Calculated properties

compound; symmetry; system; method; remark; result
4H-carborundum; P6₃mc, #186; complex formed by F incorporated on the C sublattice and As incorporated on the Si sublattice, ground-state configuration in each charge state; DD-r2SCAN; not checked against measurements; "relaxation volume (charge +1, Fermi level at the valence band top) 8.8 Å³; relaxation volume (charge +1, Fermi level at the conduction band bottom) 9.3 Å³; slope of the formation energy with tensile biaxial strain in the (001) plane (charge +1, Fermi level at the valence band top) -292 meV/%; slope of the formation energy with tensile strain under uniaxial stress along [100] (charge +1, Fermi level at the valence band top, minimum over orientations) -140 meV/%; slope of the formation energy with tensile strain under uniaxial stress along [100] (charge +1, Fermi level at the valence band top, maximum over orientations) -97 meV/%"
β-Ga2O3; C2/m; interstitial H next to interstitial H, in its lowest form at each charge; r2SCAN; not checked against measurements; "relaxation volume (charge 0) 7.0 Å³; slope of the formation energy with tensile biaxial strain in the (001) plane (charge 0) -130 meV/%; slope of the formation energy with tensile strain under uniaxial stress along [100] (charge 0) -57 meV/%"
zincblende Si₀.₅Ge₀.₅; F-43m, #216; Zn interstitial defect, atomically ordered alloy, global-minimum geometry for each charge state q; DD-r2SCAN; not checked against measurements; "relaxation volume (charge 0) 13.2 Å³; slope of the formation energy with tensile biaxial strain in the (001) plane (charge 0) -93 meV/%; slope of the formation energy with tensile strain under uniaxial stress along [110] (charge 0) -45 meV/%"
cuprite dicopper oxide; -; N incorporated on the O sublattice, ground-state configuration in each charge state; r2SCAN; not checked against measurements; relaxation volume (charge 0) -1.4 Å³